[N12] InGa4N2As3 (R3m), +2.4% axial strain along [11-20] at fixed cross-section: strain energy = 2.357 meV atom⁻¹, uniaxial tensile stress (negative in compression) = 2.003 GPa
[LDA (VWN)] antimony oxybromide (SbOBr) (P4/nmm), (001) in-plane biaxial strain of +4.5%, no out-of-plane cell relaxation: me* = 0.33 m₀
[MACE-MPA-0 (machine-learned potential)] VWIn (P3m1): wavenumber of the lowest-lying optical phonon at the Brillouin zone centre (negative if imaginary) = 98.87 cm-1
[HSE06] Co4PtPd2Ni3 (P4mm), at 5 GPa (remark: doubtful: the run may have ended in a false, metastable or unconverged electronic or spin state): magnetic moment per atom = 1.10 μB/atom